{"formula": "YNb2B6", "sg": "P6/mmm", "xc": "r²SCAN", "plasma frequency ωp [eV]": 5.93, "root-mean-square Fermi velocity [×10⁵ m/s]": 7.77, "ρλ [×10⁻¹⁶ Ω m²]": 11.2, "ħω_p,min [eV]": 5.64, "ωp,max [eV]": 6.07, "product of resistivity and electron mean free path along the most favourable axis [×10⁻¹⁶ Ω m²]": 10.9}